Simulation summary

Calculations on Bi$_{2}$CuPt [P$\bar{3}$m1, No. 164] with PET-MAD-S 1.6 (machine-learned potential) yield a mean atomic volume of 22.2 Å³/atom.
Calculations on FSbSrZn [P4/nmm, No. 129] with hybrid DFT (HSE06) yield a calculated largest gap near E$_{F}$ of 0.578 eV and a calculated energy separation between the highest filled and lowest empty states of 0.578 eV.
With r2SCAN+rVV10, we obtain for a neutral Ga-on-Sb antisite in In3Ga2P4Sb [P1] (40-atom cell, from the pure elements) an E$_{f}$ of 1.61 eV.
Calculations on a (010)-oriented surface of Cu$_{2}$Ni$_{3}$Sn$_{2}$ [Cm, No. 8] (slab thickness = 5.8 Å) with DFT (r2SCAN) yield a surface energy σ of 1.17 J/m².
Calculations on a (110)-oriented surface of Fe$_{4}$Pt [I4/m, No. 87] (slab thickness = 4.6 Å) with hybrid DFT (HSE06) (remark: doubtful: it includes the strain energy of another functional's geometry) yield a surface energy σ of 2.22 J/m².
Calculations on a thin (11$\bar{2}$0)-oriented layer of Al$_{2}$CoTi (thickness ≈ 8 Å, indices referred to the ordered cell) with DFT (PBEsol) yield an electron work function of 3.81 eV.
Calculations on EuSSe [Cm, No. 8] with SOGGA yield a total magnetic moment per atom of 2.00 μ_B/atom.
Calculations on a neutral Cu vacancy (site 2 of 3) in AuCu$_{6}$Sn$_{5}$ [P$\bar{6}$m2, No. 187] (36-atom simulation cell, with respect to the elemental phases) with hybrid DFT (HSE06) (remark: doubtful: it includes the strain energy of another functional's geometry) yield an E$_{f}$ of 0.51 eV.
With DFT (r2SCAN), we obtain for MgZnSe2 [Pmc21] a mean atomic volume of 24.5 Å³/atom.
With DFT-LDA, we obtain for NbO$_{8}$TiW$_{2}$ [Cmm2, No. 35] an average DOS within approximately ±0.4 eV of the Fermi level of 0.353 states/eV per atom.
Calculations on the (110) surface of KBaHgSb [F-43m] (5.8 Å film) with DFT (r2SCAN) yield a valence band maximum below the vacuum level of 3.02 eV.
With DFT (PBEsol), we obtain for BaLi$_{2}$P$_{2}$ [Fmmm, No. 69] a bulk modulus B of 47 GPa.
With MACE-MPA-0+D3(BJ) (machine-learned potential), we obtain for a (010)-oriented surface of Al$_{4}$CO$_{4}$ (aluminum tetraoxycarbide) [Cmc2$_{1}$, No. 36] (slab thickness = 8.6 Å) a surface energy σ of 2.57 J/m².
With WC, we obtain for a (11$\bar{2}$0)-oriented surface of LaSi$_{2}$SrZn$_{2}$ [P$\bar{3}$m1, No. 164] (slab thickness = 4.2 Å) an average DOS within approximately ±0.2 eV of the Fermi level of 0.942 states/eV per atom.
Calculations on a (110)-oriented surface of AlMnNiRu [F$\bar{4}$3m, No. 216] (slab thickness = 4.1 Å) with hybrid DFT (HSE06) yield an electron work function of 4.21 eV.
With vdW-DF-cx, we obtain for a (010)-oriented surface of GeSi$_{2}$Ti$_{2}$V [Cmmm, No. 65] (slab thickness = 10.7 Å) an average DOS within approximately ±0.2 eV of the Fermi level of 0.647 states/eV per atom.